First-principles data

Formula  Space group  Method  Remark  Energy of mixing from KTaO3 and CsTaO3 in the Pm-3m structure [meV/atom]
CsKTa2O6  Fm-3m  HSE06  doubtful: the cell and its end members may not have kept one structure  13.91